Calculations on Mg4CuO5(110) surface (#139) (8.4 Å film) with r2SCAN+D4 yield an average DOS within approximately ±0.2 eV of the Fermi level of 0.095 states/eV per atom, a spin polarisation of the electronic states near the Fermi level of -99.93 % and a largest local magnetic moment (spin contribution) of 0.754 Bohr magnetons.
Calculations on a neutral B interstitial in Pt5ZnAs (P4/mmm) (28-atom cell) with r2SCAN meta-GGA yield a greatest distance moved by any host atom of 0.298 Å.
Calculations on Hf3NbCN2 (#44) with v2-sregTM yield an average DOS within approximately ±0.2 eV of the Fermi level of 0.431 states/eV per atom.
With r2SCAN meta-GGA, we obtain for TiNiAl2(001) surface (#63) (12.5 Å film) a surface energy σ of 2.33 J/m².
Calculations on AgH3NBr(010) surface (#11) (8.9 Å film) with HISS yield an electron affinity (EA) of 2.13 eV.
Calculations on a neutral Al vacancy (8-fold site) in PtCu2Al2 (P3m1) (30-atom cell) with DFT-LDA yield an average DOS within approximately ±0.4 eV of the Fermi level of 0.351 states/eV per atom.
With rev-vdW-DF2, we obtain for Ta2Mo2S7Se (#8) a volume per atom of 18.9 Å^3/atom.
Calculations on NaAg4Cl5(100) surface (#139) (5.8 Å film) with PET-MAD-S 1.6+D3(BJ) (machine-learned potential) (remark: doubtful: the cells may differ in a second way, such as a distortion that only some of them made, so their differences needn't come from the stated change) yield a surface energy σ of 0.56 J/m².
With r2SCAN meta-GGA, we obtain for Hf4NbZn5 (#123) a lattice parameter along the a axis of 3.324 Å and a unit cell dimension c of 15.68 Å.
With DFT (PBEsol), we obtain for the (010) surface of Ca3Zn2Ge4 (C2/m) (4.2 Å film) an average DOS within approximately ±0.2 eV of the Fermi level of 0.566 states/eV per atom.
Calculations on the (110) surface of CuGaGe (F-43m) (4.1 Å film) with HISS+SOC (remark: doubtful) yield an average DOS within approximately ±0.2 eV of the Fermi level of 0.336 states/eV per atom.
With HSE06 hybrid DFT, we obtain for Cr_Al in 211 MAX phase Nb2AlC (1 in 8) (remark: doubtful: it includes the strain energy of another functional's geometry) a substitution energy E_sub of 1.76 eV.
With PET-OMat-S (machine-learned potential), we obtain for W_Cu in stannite-type Cu2HgSnTe4 (1 in 8) a substitution energy E_sub of 3.06 eV.
With r2SCAN meta-GGA, we obtain for neutral V_O (site 1 of 3) in CdSnGeO5 (#15) (32-atom cell, from the pure elements) a formation energy E_f of 3.97 eV.
Calculations on neutral O_i in Ru2CuAl3 (#123) (24-atom cell) with DFT (PBEsol) (remark: doubtful) yield an average DOS within approximately ±0.4 eV of the Fermi level of 0.362 states/eV per atom.
With DFT-LDA, we obtain for KGaSe2 (#15) a direction-averaged hole mass mh (harmonic mean) of 0.983 m0.